DFT results

Q: What does HSE give for MgNiHfTi₃O₁₀ (P2/m, monoclinic)?
A: The maximum on-site magnetic moment is 1.69 Bohr magnetons, the saturation magnetization is 0.00 T and the E(lowest non-FM order) − E(FM) is -2 meV per magnetic atom.

Q: What does HSE give for BaMo6O12 (I4/m)?
A: The maximum on-site magnetic moment is 0.71 Bohr magnetons, the saturation magnetization is 0.00 T and the E(lowest non-FM order) − E(FM) is -7 meV per magnetic atom.

Task: estimate the r²SCAN result for Sr2CrRuO8 (I-4m2).
Answer: maximum on-site magnetic moment 0.79 Bohr magnetons, saturation magnetization 0.00 T and E(lowest non-FM order) − E(FM) -5 meV per magnetic atom

Q: What does r²SCAN give for TiWCo₆ (P4/mmm, tetragonal)?
A: The maximum on-site magnetic moment is 1.41 Bohr magnetons, the saturation magnetization is 0.47 T and the magnitude of the spin polarization at the Fermi level is 89 %.

Q: What does r²SCAN give for CsGdCo₄Si₄ (P4/mmm, tetragonal)?
A: The maximum on-site magnetic moment is 7.11 Bohr magnetons, the saturation magnetization is 0.00 T, the magnitude of the spin polarization at the Fermi level is 0.00 % and the E(lowest non-FM order) − E(FM) is -4.9 meV per magnetic atom.

Task: estimate the r2SCAN+U result for lithium iron silicate (Pmn2₁, orthorhombic).
Answer: maximum on-site magnetic moment 3.34 Bohr magnetons, saturation magnetization 0.00 T and E(lowest non-FM order) − E(FM) -4 meV per magnetic atom

Q: What does r2SCAN+rVV10 give for ScIn₂W₄N₆ (R3̄m, rhombohedral) (remark: the magnetic order is undecided)?
A: The maximum on-site magnetic moment is 0.19 Bohr magnetons, the saturation magnetization is 0.04 T, the magnitude of the spin polarization at the Fermi level is 13 % and the E(lowest non-FM order) − E(FM) is 2.4 meV per magnetic atom.

Task: estimate the r²SCAN result for ScNi₁₄Si (P4/mmm, tetragonal).
Answer: maximum on-site magnetic moment 0.90 Bohr magnetons, saturation magnetization 0.50 T, magnitude of the spin polarization at the Fermi level 70 % and E(lowest non-FM order) − E(FM) 5 meV per magnetic atom

Task: estimate the r²SCAN result for Mn₆Ni₅CuAl₄ (R3m, rhombohedral).
Answer: maximum on-site magnetic moment 3.70 Bohr magnetons, saturation magnetization 0.65 T, magnitude of the spin polarization at the Fermi level 30 % and E(lowest non-FM order) − E(FM) -99 meV per magnetic atom

Q: What does r²SCAN give for KNi₄O₈ (R3̄m, rhombohedral) (remark: the magnetic order is undecided)?
A: The maximum on-site magnetic moment is 0.89 Bohr magnetons, the saturation magnetization is 0.07 T, the magnitude of the spin polarization at the Fermi level is 89 % and the E(lowest non-FM order) − E(FM) is 0.0 meV per magnetic atom.

Q: What does r²SCAN give for CrTi₄N₅ (I4/mmm, tetragonal)?
A: The maximum on-site magnetic moment is 2.29 Bohr magnetons, the saturation magnetization is 0.29 T, the magnitude of the spin polarization at the Fermi level is 17 % and the E(lowest non-FM order) − E(FM) is 6 meV per magnetic atom.

Task: estimate the r²SCAN result for Ru3Sb (P63/mmc).
Answer: maximum on-site magnetic moment 0.48 Bohr magnetons, saturation magnetization 0.29 T, magnitude of the spin polarization at the Fermi level 44 % and E(lowest non-FM order) − E(FM) 8 meV per magnetic atom

Q: What does r²SCAN give for Zr2Ti19Al39 (Pmm2)?
A: The maximum on-site magnetic moment is 0.50 Bohr magnetons, the saturation magnetization is 0.01 T, the magnitude of the spin polarization at the Fermi level is 5 % and the E(lowest non-FM order) − E(FM) is 18 meV per magnetic atom.

Task: estimate the r²SCAN result for NiAl₃Si₂O₁₀ (P1̄, triclinic).
Answer: maximum on-site magnetic moment 0.86 Bohr magnetons, saturation magnetization 0.00 T and E(lowest non-FM order) − E(FM) -4 meV per magnetic atom

Task: estimate the PBE0 result for NaMn₂FeO₆ (Pnma, orthorhombic).
Answer: maximum on-site magnetic moment 3.98 Bohr magnetons, saturation magnetization 0.12 T and E(lowest non-FM order) − E(FM) -46 meV per magnetic atom

Task: estimate the PBE0 result for TcSi₁₅N₃₂ (R3̄, rhombohedral) (remark: the magnetic order is undecided).
Answer: maximum on-site magnetic moment 1.74 Bohr magnetons and saturation magnetization 0.10 T